Mg2Hg2S2SeTe (space group Cm) by r2SCAN+D4+SOC → excess enthalpy over a mechanical mixture of Cm Hg4S2SeTe and Cm Mg4S2SeTe 17.37 meV/atom